rMS-RPBEl predicts that Cs₂UI₆ [Fm3̄m] has a magnetic moment of 0.22 μ_B/atom.
TM predicts that a nickel-for-platinum substitution (NiPt) (6-fold site) in Pt₃Se₄ [I4₁/amd] (1 in every 12 substituted) has an average DOS within approximately ±0.4 eV of the Fermi level of 0.380 states/eV per atom.
SCAN+rVV10 predicts that CrMo2Co5 [Cmmm] (remark: doubtful: it includes the strain energy of another functional's geometry) has an alloy formation enthalpy from the Cmmm parent compounds Cr₃Co₅ and Mo₃Co₅ of -69.28 meV per atom.
DFT (LDA) predicts that Sc₄AuSeS₂ [P2/m] has an average DOS within approximately ±0.4 eV of the Fermi level of 0.599 states/eV per atom.